Crystal & Space group & Case & Theory & Result \\
\hline
Ti$_{3}$Pb & Pm$\bar{3}$m & - & PBEsol+DMFT & largest long-lived d-shell local moment in the paramagnetic state 0.429 Bohr magnetons; largest instantaneous d-shell moment m$_{inst}$ 1.718 Bohr magnetons; mass enhancement factor 1.408 \\
CH$_{4}$P$_{2}$Te & P2$_{1}$2$_{1}$2 & at 0.5 GPa & HSE06+D3 & cell volume per atom 17 Å3/atom \\
AgCu2GaTe4 & Fmm2 & - & PBEsol & mean density of states in a window of roughly ±0.4 eV centred on E$_{F}$ 0.545 states/eV per atom \\
C$_{2}$H$_{12}$F$_{6}$N$_{6}$Ti & C2/m & - & rVV10 & cell volume per atom 10 Å3/atom \\